First-principles data

Q: What does r²SCAN give for H diffusion along the Σ7 (321)[-111] symmetric tilt grain boundary in fcc Rh (remark: this method missed its lab check)?
A: The energy difference between substitutional H and the most stable state of H there is 0.79 eV and the relative energy of interstitial H, referenced to the most stable H state there is 0.00 eV.

Q: What does RPBE give for H diffusion in the Ru bulk (remark: the same calculation in r2SCAN missed its lab check)?
A: The energy difference between substitutional H and the most stable state of H there is 2.27 eV and the relative energy of interstitial H, referenced to the most stable H state there is 0.00 eV.

Q: What does RPBE give for H diffusion along the coincidence interface of Ru(0001) with Ti-terminated TiN(111) (coincidence-site match of 16:13 surface cells, θ = 13.9°, TiN strain 0.3%, 0.3%) (remark: the same calculation in r2SCAN missed its lab check; an idealized interface)?
A: The energy difference between substitutional H and the most stable state of H there is 1.49 eV and the relative energy of interstitial H, referenced to the most stable H state there is 0.00 eV.

Task: estimate the r²SCAN result for grain boundary diffusion of H in bcc Mo along the Σ3(111)[1-10] symmetric tilt boundary (remark: this method missed its lab check).
Answer: energy difference between substitutional H and the most stable state of H there 1.03 eV and relative energy of interstitial H, referenced to the most stable H state there 0.00 eV